{"formula": "amorphous oxide with a metal composition of In:Ga:Zn = 3:2:1", "case": "O atom (bonded to 3 In and 1 Zn; 2.94 Å from the defect) at an O vacancy with one H 2.0 Å away (charge -1; as H on metal; the missing O was bonded to 3 In and 1 Ga; the metals nearest to the vacant site are Ga at 1.8 Å, In at 1.8 Å, In at 2.2 Å, In at 2.4 Å and Ga at 3.8 Å)", "xc": "DFT (r2SCAN)", "remark": "not checked against measurements; a learned potential made the glass; it may ionize in a larger cell; metals trap two of the electrons, and in HSE06 such forms are almost never as stable as charge +1; without the cell's charged background, about 0.2 eV higher per unit of positive charge; with the core hole its sign may differ", "initial-state O 1s core-level binding energy shift relative to the O average in the defect-free film [eV]": -0.20, "initial-state O 1s core-level shift (CLS) from the same atom's binding energy in the pristine structure [eV]": -0.15}
{"formula": "β-trisilicon tetranitride", "case": "silicon–titanium complex (SiN–TiSi), charge +1, on the N site with 3 Si at 1.73 Å, atom: Ti with 4 N at 1.86 to 2.50 Å and 1 Si at 2.43 Å, part of the defect", "xc": "r2SCAN ΔSCF", "remark": "such values missed their lab check, which had only other elements; less sure, as charge may have moved towards the hole", "Ti 2p core-level binding energy shift relative to substitutional Ti on the Si site in charge state 0 [eV]": -0.33, "core-hole screening contribution to the Ti 2p binding-energy shift with respect to substitutional Ti_Si with charge 0 [eV]": -0.18}